{"formula": "reaction IrI₃(g) + e⁻ → IrI₂⁻(g) + I(g)", "xc": "r2SCAN-D4//ωB97X-D3(BJ)", "remark": "not checked against measurements; includes a large, rough spin-orbit shift; a ground state's spin is unsure", "minimum energy thermochemically required for the reaction at 0 K [eV]": -1.57}